compound & symmetry & case & functional & remark & result \\
\hline
Sc3Sn & Pm-3m & on the lattice of Ti3Sn & r2SCAN & - & average nearest-neighbor distance 2.939 Å; mean distance d_avg of the 12 nearest atoms from the Sc site 2.939 Å \\
tetragonal Li2MnSiSe4 & I-42m, #121 & (001) biaxial strain, ε = +2.25% & PBEsol & - & theoretical band gap 0.95 eV \\
cubic MoMnFeZn & F-43m, #216 & - & RPA@PBEsol & doubtful: it includes the strain energy of another functional's geometry & ΔE_f 0.11 eV per atom \\
tetragonal LaZnAl2Ga & I4mm, #107 & - & PET-OMAD-S (machine-learned potential) & without LO-TO splitting & ω_max(Γ) 268 cm^-1 \\
trigonal Sc6Sn2O & P-3m1, #164 & - & SevenNet-0 (machine-learned potential) & - & mean atomic volume 19.9 Å³/atom \\
Mo2Co5Rh & Amm2 & - & HSE06 & doubtful: it includes the strain energy of another functional's geometry & ΔE_f 0.20 eV per atom \\
cubic Ba2RuCoO6 & Fm-3m, #225 & - & PBEsol+SOC & - & net spin moment 0.53 μ_B/atom \\
cubic Zr3Ru & Pm-3n, #223 & - & r2SCAN & - & calculated density 7.846 g/cc; average nearest-neighbor distance 2.786 Å; cell parameter a 5.413 Å; mean distance d_avg of the 14 nearest atoms from the Zr site 3.145 Å \\